Simulation summary

HISS gives near-interfacial V_O in an amorphous HfO₂/Al₂O₃ bilayer, both layers amorphous (4.1 Å into the amorphous HfO2 from interface 1, at a site bonded to 3 Hf) (remark: one site in one model; shallow levels aren't counted; a lower structure may be missing) a stable charge state at the VBM of amorphous HfO₂ of 2 e and a q(E_F = E_CBM), a-HfO₂ of -2 e.

HSE06 predicts that V_O–N complex near the a-HfO₂/a-SiO₂ interface (2.0 Å into the amorphous HfO2 from interface 1) (remark: one site in one model; shallow levels aren't counted; the passivant doesn't stay bonded at the defect; the defect moves or rebonds away from this site; a nearby site is lower; a lower state of another sort isn't counted; includes a wider rearrangement of the stack; a more oxidized form may be more stable) has a stable charge state at the VBM of amorphous HfO₂ of 5 e and a q(E_F = E_CBM), a-HfO₂ of -1 e.